BaAl2Si2 [Pnma] was studied in r2SCAN+D3, where its density equals 3.57 g/cm³, its energy above competing phases equals -88 meV/atom and its states at Fermi level equals 0.07 per eV per atom.

MnFe2B [I-4] was studied in r2SCAN, where its volume equals 10 Å³/atom.

Cs₂KCrCl₅ [I4/mcm] was studied in PBE, where its density equals 2.73 g/cm³ and its cohesive energy equals 3.12 eV/atom.

Li₁₀Zn₂O₇ [Amm2] was studied in r2SCAN, where its net magnetic moment equals 0.0 μB/atom.

Within r2SCAN, LaSnSb₄ [P2₁/m] is found to have a net magnetic moment of 0.0 μB/atom.

Within r2SCAN+rVV10, YCr₂Si₂ [I4/mmm] is found to have a volume of 17 Å³/atom.

NaCrCl₃ [C2/c] was studied in r2SCAN+U, where its formation energy equals -1.6 eV/atom.

Within r2SCAN, A15 Ta₃Pt is found to have a shear modulus of 109 GPa and a Young's modulus of 283 GPa.